Calculated properties

transition-state theory on optB88-vdW//r2SCAN+rVV10 gives the reaction O-H* + Ru(EtCp)2 → O-Ru(EtCp)* + EtCpH (Ru(EtCp)2 = bis(ethylcyclopentadienyl)ruthenium) at a full inhibitor layer of methanesulfonic acid (bound by MeSO3H + OH* → CH3SO3* + H2O; 0.7 per nm²) on methylated amorphous SiO2 as a model for SiOCH, with 2.8 Si–CH3 nm⁻² and 1.4 OH nm⁻² (cell footprint 1.45 nm², gas pressure set to 10 Pa) (remark: not checked against measurements; one patch of a glass that a learned potential made; the slab may have a lower form; with estimated vibrations) an Arrhenius activation energy for reaction from the adsorbed state (250 °C) of 2.10 eV, a log k (base 10, k in s⁻¹) for the surface reaction from the adsorbed state at 250 °C of -7.1, a log10(k_rev/s⁻¹) at 250 °C of 7.2, an Arrhenius activation energy for product desorption into the gas phase at 250 °C of 1.32 eV, a log10 k in s⁻¹ for the product desorption step at 250 °C of 6.5 and a base-10 logarithm of the reactive sticking coefficient, 250 °C of -18.8.
transition-state theory on rev-vdW-DF2//r2SCAN+rVV10 gives the reaction Mo(CO)5* + H2 → Mo(CO)5(H2) (which leaves the surface) on amorphous Si3N4 with 4.3 NH2 and 4.3 NH per nm², carrying the product of Mo(CO)6 → Mo(CO)5* + CO (cell footprint 1.16 nm², gas pressure set to 10 Pa) (remark: not checked against measurements; its edge-sharing tetrahedra may be unusually reactive; one patch of a glass that a learned potential made; the slab has a lower form) an Arrhenius activation energy for reaction from the adsorbed state (250 °C) of 1.01 eV, a log k (base 10, k in s⁻¹) for the surface reaction from the adsorbed state at 250 °C of 2.0, a log10(k_rev/s⁻¹) at 250 °C of 9.3 and a base-10 logarithm of the reactive sticking coefficient, 250 °C of -10.8.
transition-state theory on r2SCAN+rVV10 predicts that the reaction Mo(CO)6 → Mo(CO)5* + CO at a full inhibitor layer of bis(dimethylamino)dimethylsilane (bound by SiMe2(NMe2)2 + H* → SiC4H12N* + C2H7N; 1.8 per nm²), less one molecule per cell, on a-Al2O3 with a surface OH coverage of 7.2 per nm² (cell footprint 1.11 nm², gas pressure set to 10 Pa) (remark: not checked against measurements; an unconfirmed saddle; one patch of a glass that a learned potential made; the slab has a lower form; with estimated vibrations) has an Arrhenius activation energy for reaction from the adsorbed state (250 °C) of 1.06 eV, a log10 of the forward prefactor in s⁻¹ at 250 °C, with the adsorbed state as the initial state of 12.1, a log k (base 10, k in s⁻¹) for the surface reaction from the adsorbed state at 250 °C of 1.8, a log10(k_rev/s⁻¹) at 250 °C of 6.0 and a base-10 logarithm of the reactive sticking coefficient, 250 °C of -8.1.
transition-state theory on rev-vdW-DF2//r2SCAN+rVV10 gives the reaction [C4H7O]* + Mo(NtBu)2(NMe2)2 → NMe2* + [C4H7O]Mo(NtBu)2(NMe2)* (Mo(NtBu)2(NMe2)2 = bis(tert-butylimido)bis(dimethylamido)molybdenum) at a full inhibitor layer of butanal (bound by butanal → C4H7O* + ½ H2; 4.0 per nm²) on W(110) (clean surface) (cell footprint 1.48 nm², gas pressure set to 10 Pa) (remark: not checked against measurements; a higher saddle may lie on the way; the top may be a constrained point on the way into the layer; with estimated vibrations) an Arrhenius activation energy for reaction from the adsorbed state (250 °C) of 3.75 eV, a log k (base 10, k in s⁻¹) for the surface reaction from the adsorbed state at 250 °C of -26.9, a log10(k_rev/s⁻¹) at 250 °C of -1.8 and a base-10 logarithm of the per-site forward rate in s⁻¹ at 250 °C, assuming no reverse reaction of -38.2.
transition-state theory on r2SCAN+rVV10 predicts that the reaction Ru(tmm)(CO)3 → Ru(tmm)(CO)2* + CO* (Ru(tmm)(CO)3 = tricarbonyl(trimethylenemethane)ruthenium) at a full inhibitor layer of 2,2,6,6-tetramethyl-3,5-heptanedione (enol) (bound by Hthd → C11H19O2* + ½ H2; 1.3 per nm²), less one molecule per cell, on Cu(111) (clean surface) (cell footprint 1.48 nm², gas pressure set to 10 Pa) (remark: not checked against measurements; an unconfirmed saddle; the inhibitors move aside, over an unknown barrier; with estimated vibrations) has an Arrhenius activation energy for reaction from the adsorbed state (250 °C) of 0.47 eV, a log10 of the forward prefactor in s⁻¹ at 250 °C, with the adsorbed state as the initial state of 13.1, a log k (base 10, k in s⁻¹) for the surface reaction from the adsorbed state at 250 °C of 8.6, a log10(k_rev/s⁻¹) at 250 °C of 4.1 and a base-10 logarithm of the per-site forward rate in s⁻¹ at 250 °C, assuming no reverse reaction of 4.2.
transition-state theory on rev-vdW-DF2//r2SCAN+rVV10 gives the reaction HCOOH → CHO2* + H* (by C-H scission) on Mo(110) (clean surface) (cell footprint 1.12 nm², gas pressure set to 10 Pa) (remark: this method missed its lab check on sticking probabilities) an Arrhenius activation energy for reaction from the adsorbed state (250 °C) of 0.31 eV, a log k (base 10, k in s⁻¹) for the surface reaction from the adsorbed state at 250 °C of 10.6, a log10(k_rev/s⁻¹) at 250 °C of 4.9 and a base-10 logarithm of the reactive sticking coefficient, 250 °C of 0.0.
transition-state theory on r2SCAN+rVV10 predicts that the reaction [C2H5O]* + Hf(OtBu)4 → OtBu* + [C2H5O]Hf(OtBu)3 (Hf(OtBu)4 = tetrakis(tert-butoxo)hafnium) at a full inhibitor layer of ethanol (bound by EtOH + OH* → C2H5O* + H2O; 5.9 per nm²) on a-HfO2 with a surface OH coverage of 6.7 per nm² (cell footprint 1.19 nm², gas pressure set to 10 Pa) (remark: not checked against measurements; crowded by its periodic images; from a constrained structure, not a true saddle; one patch of a glass that a learned potential made; the constraint may raise the top; with estimated vibrations) has an Arrhenius activation energy for reaction from the adsorbed state (250 °C) of 2.85 eV, a log10 of the forward prefactor in s⁻¹ at 250 °C, with the adsorbed state as the initial state of 8.8 and a log k (base 10, k in s⁻¹) for the surface reaction from the adsorbed state at 250 °C of -18.7.
transition-state theory on optB88-vdW//r2SCAN+rVV10 predicts that the reaction Hf(OtBu)4 → C16H35HfO4* + H* (by C-H scission; Hf(OtBu)4 = tetrakis(tert-butoxo)hafnium) at a full inhibitor layer of butanethiol (bound by BuSH → C4H9S* + ½ H2; 5.7 per nm²) on Ru(0001) (clean surface) (cell footprint 1.57 nm², gas pressure set to 10 Pa) (remark: not checked against measurements; from a constrained structure, not a true saddle; the inhibitors move aside, over an unknown barrier; with estimated vibrations) has an Arrhenius activation energy for reaction from the adsorbed state (250 °C) of 4.80 eV, a log k (base 10, k in s⁻¹) for the surface reaction from the adsorbed state at 250 °C of -34.9 and a base-10 logarithm of the reactive sticking coefficient, 250 °C of -46.4.
transition-state theory on rev-vdW-DF2//r2SCAN+rVV10 gives the reaction Hf(NMe2)4 → C8H23HfN4* + H* (by C-H scission; Hf(NMe2)4 = tetrakis(dimethylamido)hafnium) at a full inhibitor layer of (dimethylamino)trimethylsilane (bound by SiMe3(NMe2) → SiC3H9* + C2H6N*; 1.3 per nm²) on bare (001) face of TiSi2 in the C54 structure (Strukturbericht notation) (cell footprint 1.57 nm², gas pressure set to 10 Pa) (remark: not checked against measurements; the slab has a lower form; with estimated vibrations) an Arrhenius activation energy for reaction from the adsorbed state (250 °C) of 0.96 eV, a log k (base 10, k in s⁻¹) for the surface reaction from the adsorbed state at 250 °C of -1.1, a log10(k_rev/s⁻¹) at 250 °C of 7.9 and a base-10 logarithm of the reactive sticking coefficient, 250 °C of -15.3.
transition-state theory on optB88-vdW//r2SCAN+rVV10 predicts that the reaction Ru(PhEt)(Et-chd) → Ru(PhEt)* + Et-chd* (Ru(PhEt)(Et-chd) = (1-ethyl-1,4-cyclohexadiene)(ethylbenzene)ruthenium) at a full inhibitor layer of acetic acid (bound by AcOH → C2H3O2* + ½ H2; 5.6 per nm²), less one molecule per cell, on bare TiN(100) slab (cell footprint 1.78 nm², gas pressure set to 10 Pa) (remark: not checked against measurements; a spectator ligand has slipped on or left its metal; from a constrained structure, not a true saddle; with estimated vibrations) has an Arrhenius activation energy for reaction from the adsorbed state (250 °C) of 3.09 eV, a log k (base 10, k in s⁻¹) for the surface reaction from the adsorbed state at 250 °C of -15.8, a log10(k_rev/s⁻¹) at 250 °C of -17.1 and a base-10 logarithm of the reactive sticking coefficient, 250 °C of -23.2.
transition-state theory on HSE06-D3(BJ)//r2SCAN+rVV10 predicts that the reaction C5H7O2* + H2O → Hacac + OH* at a full inhibitor layer of acetylacetone (enol) (bound by Hacac + OH* → C5H7O2* + H2O; 2.0 per nm²) on amorphous TiO2 with 4.1 OH per nm² (1.46 nm² cell, gas at 10 Pa) (remark: r2SCAN+rVV10 missed its lab check on layers' densities and losses; one patch of a glass that a learned potential made) has an Arrhenius activation energy for reaction from the adsorbed state (250 °C) of 0.69 eV, a log k (base 10, k in s⁻¹) for the surface reaction from the adsorbed state at 250 °C of 5.5, a log10(k_rev/s⁻¹) at 250 °C of 11.7, an Arrhenius activation energy for product desorption into the gas phase at 250 °C of 0.74 eV, a log10 k in s⁻¹ for the product desorption step at 250 °C of 11.2 and a base-10 logarithm of the reactive sticking coefficient, 250 °C of -5.6.
transition-state theory on HSE06-D3(BJ)//r2SCAN+rVV10 predicts that the reaction Hf(NMe2)4 → HfC8H24N4(H2)* (in which the surface's O-H bond parts, with what it took from the surface in brackets; Hf(NMe2)4 = tetrakis(dimethylamido)hafnium) at a full inhibitor layer of (dimethylamino)trimethylsilane (bound by SiMe3(NMe2) + H* → SiC3H9* + C2H7N; 2.7 per nm²), less one molecule per cell, on model native oxide of W: a-WO3, 4.1 OH nm⁻² (cell footprint 1.46 nm², gas pressure set to 10 Pa) (remark: not checked against measurements; an unconfirmed saddle; one patch of a glass that a learned potential made; with estimated vibrations) has an Arrhenius activation energy for reaction from the adsorbed state (250 °C) of 1.30 eV, a log k (base 10, k in s⁻¹) for the surface reaction from the adsorbed state at 250 °C of -3.0, a log10(k_rev/s⁻¹) at 250 °C of 4.6 and a base-10 logarithm of the per-site forward rate in s⁻¹ at 250 °C, assuming no reverse reaction of -10.6.
transition-state theory on r2SCAN+rVV10 gives the reaction N-H* + butanal → N-(butanal·H)* on AlN(0001) with 3/4 ML NH2 and 1/4 ML NH3 on the top-layer Al atoms (cell footprint 1.00 nm², gas pressure set to 10 Pa) (remark: this method missed its lab check on sticking probabilities; a lower, reacted state exists; the polar slab has an unscreened field) an Arrhenius activation energy for reaction from the adsorbed state (250 °C) of 0.66 eV, a log10 of the forward prefactor in s⁻¹ at 250 °C, with the adsorbed state as the initial state of 10.6, a log k (base 10, k in s⁻¹) for the surface reaction from the adsorbed state at 250 °C of 4.3, a log10(k_rev/s⁻¹) at 250 °C of 11.8 and a base-10 logarithm of the per-site forward rate in s⁻¹ at 250 °C, assuming no reverse reaction of -3.9.
transition-state theory on optB88-vdW//r2SCAN+rVV10 gives the reaction [C2H5O]* + Hf(NMe2)4 → NMe2* + [C2H5O]Hf(NMe2)3 (Hf(NMe2)4 = tetrakis(dimethylamido)hafnium) at a full inhibitor layer of ethanol (bound by EtOH + OH* → C2H5O* + H2O; 4.7 per nm²) on a-Ta2O5 with a surface OH coverage of 4.7 per nm² (cell footprint 1.27 nm², gas pressure set to 10 Pa) (remark: not checked against measurements; from a constrained structure, not a true saddle; one patch of a glass that a learned potential made; the products lie above the transition state; the slab has a lower form; with estimated vibrations) an Arrhenius activation energy for reaction from the adsorbed state (250 °C) of 0.88 eV, a log k (base 10, k in s⁻¹) for the surface reaction from the adsorbed state at 250 °C of 4.6 and a base-10 logarithm of the reactive sticking coefficient, 250 °C of -7.6.
transition-state theory on r2SCAN+rVV10 predicts that the reaction O-H* + MoCl5 → O-MoCl4* + HCl on native copper oxide modeled as Cu2O(100) with 5.6 bridging OH nm⁻² (cell footprint 1.43 nm², gas pressure set to 10 Pa) (remark: this method missed its lab check on sticking probabilities; a lower path may exist; an electron probably moves on adsorption; includes a rearrangement of the surface) has an Arrhenius activation energy for reaction from the adsorbed state (250 °C) of 0.52 eV, a log10 of the forward prefactor in s⁻¹ at 250 °C, with the adsorbed state as the initial state of 13.5 and a log k (base 10, k in s⁻¹) for the surface reaction from the adsorbed state at 250 °C of 8.5.